Computed values

Formula; Space group; Functional; Energy per atom referenced to the P6/mmm atomic arrangement [meV atom⁻¹]
GeIr3LaSi; P-6m2, no. 187; PET-OMat-S (machine-learned potential); 14.05